Computed values

r2SCAN run on Rb2PtH6 [Fm-3m] finished: bulk over shear modulus = 2.11, longitudinal sound speed = 2.56 km/s, transverse sound speed = 1.38 km/s, mean sound speed = 1.54 km/s, Debye temperature = 178 K, minimum lattice thermal conductivity = 0.45 W/(m K)
r2SCAN run on Ti2ThO6 [C2/m] finished: bulk over shear modulus = 2.33, longitudinal sound speed = 6.47 km/s, transverse sound speed = 3.38 km/s, mean sound speed = 3.78 km/s, Debye temperature = 480 K, minimum lattice thermal conductivity = 1.3 W/(m K)
r2SCAN run on Ni8Sb [I4/mmm] (remark: metallic, and in good metals electrons carry most of the heat) finished: bulk over shear modulus = 2.40, longitudinal sound speed = 5.70 km/s, transverse sound speed = 2.95 km/s, mean sound speed = 3.30 km/s, Debye temperature = 437 K, minimum lattice thermal conductivity = 1.3 W/(m K)
r2SCAN run on Ruddlesden–Popper Sn2Ba3O7 finished: bulk over shear modulus = 1.83, longitudinal sound speed = 5.64 km/s, transverse sound speed = 3.17 km/s, mean sound speed = 3.53 km/s, Debye temperature = 422 K, minimum lattice thermal conductivity = 1.1 W/(m K)
r2SCAN run on TaNi9Ga2 [P4/mmm] (remark: metallic, and in good metals electrons carry most of the heat) finished: bulk over shear modulus = 2.16, longitudinal sound speed = 5.82 km/s, transverse sound speed = 3.11 km/s, mean sound speed = 3.48 km/s, Debye temperature = 460 K, minimum lattice thermal conductivity = 1.3 W/(m K)
r2SCAN run on ScNiRuIn [Pmmm] (remark: metallic, and in good metals electrons carry most of the heat) finished: bulk over shear modulus = 2.07, longitudinal sound speed = 5.41 km/s, transverse sound speed = 2.93 km/s, mean sound speed = 3.27 km/s, Debye temperature = 389 K, minimum lattice thermal conductivity = 1.0 W/(m K)
r²SCAN+rVV10 run on Sb16Te3 [R-3m] (remark: metallic, and in good metals electrons carry most of the heat) finished: bulk over shear modulus = 1.54, longitudinal sound speed = 3.35 km/s, transverse sound speed = 1.97 km/s, mean sound speed = 2.19 km/s, Debye temperature = 207 K, minimum lattice thermal conductivity = 0.41 W/(m K)
r2SCAN run on Zn15Mg2La2 [R-3m] (remark: metallic, and in good metals electrons carry most of the heat) finished: bulk over shear modulus = 1.46, longitudinal sound speed = 4.75 km/s, transverse sound speed = 2.84 km/s, mean sound speed = 3.14 km/s, Debye temperature = 365 K, minimum lattice thermal conductivity = 0.88 W/(m K)
r2SCAN run on Zn2SiSe4 [I-42m] finished: bulk over shear modulus = 1.73, longitudinal sound speed = 4.03 km/s, transverse sound speed = 2.30 km/s, mean sound speed = 2.56 km/s, Debye temperature = 264 K, minimum lattice thermal conductivity = 0.58 W/(m K)
r²SCAN+U run on FeV2O4 [I41/a] finished: bulk over shear modulus = 3.22, longitudinal sound speed = 7.32 km/s, transverse sound speed = 3.43 km/s, mean sound speed = 3.86 km/s, Debye temperature = 519 K, minimum lattice thermal conductivity = 1.6 W/(m K)
r2SCAN run on IrLa2Si3 [Fmmm] (remark: metallic, and in good metals electrons carry most of the heat) finished: bulk over shear modulus = 1.71, longitudinal sound speed = 5.10 km/s, transverse sound speed = 2.93 km/s, mean sound speed = 3.25 km/s, Debye temperature = 346 K, minimum lattice thermal conductivity = 0.78 W/(m K)
r2SCAN run on AlCuTeS [I212121] finished: bulk over shear modulus = 2.20, longitudinal sound speed = 4.85 km/s, transverse sound speed = 2.58 km/s, mean sound speed = 2.88 km/s, Debye temperature = 304 K, minimum lattice thermal conductivity = 0.70 W/(m K)
r²SCAN+rVV10 run on cubic IrK2Br6 (remark: metallic, and in good metals electrons carry most of the heat) finished: bulk over shear modulus = 3.08, longitudinal sound speed = 2.52 km/s, transverse sound speed = 1.20 km/s, mean sound speed = 1.35 km/s, Debye temperature = 131 K, minimum lattice thermal conductivity = 0.29 W/(m K)
r2SCAN run on InPd2Zr2Sb [I-42d] finished: bulk over shear modulus = 2.18, longitudinal sound speed = 4.98 km/s, transverse sound speed = 2.66 km/s, mean sound speed = 2.97 km/s, Debye temperature = 318 K, minimum lattice thermal conductivity = 0.74 W/(m K)
r2SCAN run on WO3 [P212121] finished: bulk over shear modulus = 0.83, longitudinal sound speed = 3.92 km/s, transverse sound speed = 2.66 km/s, mean sound speed = 2.90 km/s, Debye temperature = 365 K, minimum lattice thermal conductivity = 0.92 W/(m K); vs measured: WO3 (phase not stated): Debye temperature 380 K (1 to 55 K, calorimetric, heat capacity)
r2SCAN run on La3ON2 [P-3m1] (remark: metallic, and in good metals electrons carry most of the heat) finished: bulk over shear modulus = 1.92, longitudinal sound speed = 5.58 km/s, transverse sound speed = 3.09 km/s, mean sound speed = 3.45 km/s, Debye temperature = 391 K, minimum lattice thermal conductivity = 0.95 W/(m K)